Computed values

free-standing ZrO<sub>2</sub> slab (parent phase: monoclinic P21/c, orientation: (100), cation layers: 6), 3 H<sub>2</sub>O adsorbed on each surface per 28 Å² cell
functional: HSE06 on r2SCAN+rVV10 geometries
remark: not checked against measurements; some molecules are loosely bound and turn easily; sensitive to the arrangement of H; the k-mesh can miss a band edge
electron affinity (from the bulk band edge, mean of both faces): 2.11 eV

unsupported 6-cation-layer HfO<sub>2</sub> (110) slab cleaved from the tetragonal P42/nmc phase, Miller indices refer to a 3.6 × 3.6 × 5.2 Å cell, 1 O per 26 Å² cell on each surface replaced by 2 F each
functional: r2SCAN+rVV10
remark: not checked against measurements; it may have no barrier to the lower form; only metastable; the k-mesh can miss a band edge
electron affinity (from the bulk band edge, face with the higher vacuum level): 3.53 eV
electron affinity (from the bulk band edge, face with the lower vacuum level): 3.40 eV

a free-standing (111) film of 5 cation layers cut from monoclinic (P21/c) Hf0.5Zr0.5O2, Hf and Zr in alternate planes, with 3 H2O taken up on each face per 49 Å² cell
functional: one-shot HSE06 on r2SCAN+rVV10 orbitals and geometries
remark: not checked against measurements; sensitive to the arrangement of H; the k-mesh can miss a band edge
electron affinity (from the bulk band edge, face with the higher vacuum level): 2.01 eV
electron affinity (from the bulk band edge, face with the lower vacuum level): 1.97 eV